Calculated properties

When F diffusion along the Σ11 (113)[1$\bar{1}$0] symmetric tilt grain boundary in fcc Ir is calculated with r2SCAN (remark: this method missed its lab check), the solute segregation energy from the preferred site in bulk iridium (negative for binding) is -1.23 eV.